RhYP in I4$_1$md, No. 109 by SOGGA -> D(E) averaged from about 0.4 eV below to about 0.4 eV above E$_F$ 0.544 states/eV per atom